compound & symmetry & case & theory & distance from the F atom to its nearest neighbour, Al (charge +2) [Å] & displacement of the F atom from the lattice site (charge +2) [Å] & distance from the F atom to its nearest neighbour, Al (charge 0) [Å] & displacement of the F atom from the lattice site (charge 0) [Å] \\
\hline
InAl$_{3}$P$_{4}$ & P-43m & substitutional F on the P site, chemically ordered alloy & r2SCAN & 1.92 & 0.84 & 1.88 & 1.25 \\